Calculated properties

Task: estimate the r²SCAN+rVV10 result for Cu2CdGeSe4(001) with a tetragonal YSi2(001) overlayer (remark: this method failed a lab check: work of separation).
Answer: ideal work of separation (W_sep) 1.21 J/m^2

Q: What does r²SCAN+rVV10 with HSE06 band edges give for ZnO(11-20) deposited on Cu2ZnSnS4(100), coincidence cell 2?
A: The valence-band edge of ZnO above that of Cu2ZnSnS4 is -1.10 eV and the conduction-band edge of ZnO above that of Cu2ZnSnS4 is 0.0903 eV.

Q: What does r²SCAN with HSE06 band edges give for the Hf3Ni/amorphous SiO2 interface (remark: a learned potential made the glass; doubtful)?
A: The p-type SBH is 5.57 eV.

Task: estimate the r²SCAN+rVV10 result for Sr3P2O8(0001) with a WS2(0001) overlayer.
Answer: ideal work of separation (W_sep) 0.374 J/m^2, shortest interatomic distance across the interface 3.33 angstrom and interface dipole Δ 0.449 eV

Task: estimate the r²SCAN+rVV10 result for MgGeN2(010) with a CoPt(001) overlayer (remark: this method failed a lab check: work of separation).
Answer: ideal work of separation (W_sep) 2.47 J/m^2

Task: estimate the DFT (r2SCAN) result for amorphous Sc0.8Mg0.2O1.4 on 4H-SiC (remark: a learned potential made the glass).
Answer: gate dielectric density 3.47 g/cm³ and ε_inf (insulator) 3.89

Q: What does r²SCAN+rVV10 with HSE06 band edges give for Mg2GeO4(110) deposited on MgRh2O4(110)?
A: The valence-band edge of Mg2GeO4 above that of MgRh2O4 is -2.24 eV and the conduction-band edge of Mg2GeO4 above that of MgRh2O4 is -0.106 eV.

Q: What does r²SCAN+rVV10 give for rhombohedral MoS2(0001) with an In(101) overlayer (remark: this method failed a lab check: work of separation)?
A: The ideal work of separation (W_sep) is 0.534 J/m^2.

Q: What does r²SCAN+rVV10 give for GdTaO4(010) with a Si(110) overlayer, coincidence cell 2?
A: The ideal work of separation (W_sep) is 0.903 J/m^2, the shortest interatomic distance across the interface is 1.75 angstrom and the interface dipole Δ is 0.931 eV.

Q: What does r²SCAN+rVV10 with HSE06 band edges give for a film of Ir(111) on BaTiF6(11-20) (remark: this method failed a lab check: a barrier's change between two metals on one substrate)?
A: The n-type SBH is 0.843 eV and the p-type SBH is 5.80 eV.

Q: What does r²SCAN+rVV10 give for Pm-3m YB6(110) on Pm-3m PbTiO3(100)?
A: The shortest interatomic distance across the interface is 1.43 angstrom and the interface dipole Δ is 1.78 eV.

Task: estimate the r²SCAN+rVV10 with HSE06 band edges result for Rb2S(111) deposited on rhombohedral Al2O3(0001).
Answer: valence-band edge of Rb2S above that of Al2O3 2.21 eV and conduction-band edge of Rb2S above that of Al2O3 -3.03 eV

Q: What does r²SCAN+rVV10 with HSE06 band edges give for CaO2H2(0001) deposited on hexagonal MoTe2(0001)?
A: The valence-band edge of CaO2H2 above that of MoTe2 is -1.25 eV and the conduction-band edge of CaO2H2 above that of MoTe2 is 3.68 eV.

Q: What does r²SCAN+rVV10 give for GeAsSe(001) with a Co2Si(100) overlayer (remark: this method failed a lab check: work of separation)?
A: The ideal work of separation (W_sep) is 2.23 J/m^2.

Task: estimate the DFT (r2SCAN) result for rhombohedral Sb2Te3 in R-3m.
Answer: exothermicity of the reaction with Mg(s) 1.90 eV per Mg atom and weight gain in the first step of magnesium uptake 11.6 %

Task: estimate the r²SCAN+rVV10 result for CaO(100) with a ScAlN2(110) [wurtzite (10-10)] overlayer, coincidence cell 2.
Answer: ideal work of separation (W_sep) 1.41 J/m^2, shortest interatomic distance across the interface 1.93 angstrom and interface dipole Δ 1.41 eV